* oxygen vacancy after NH addition in the near-interface region of an all-amorphous SiO2-on-InGaZnO4 stack (model #2), distance from interface 1 into the amorphous InGaZnO4: 6.6 Å: r2SCAN (remark: one site in one model; the passivant doesn't stay bonded at the defect; its depth differs with its charge; not checked against measurements) energy released on binding a free NH radical (positive if bound), charge +1 throughout 4.74 eV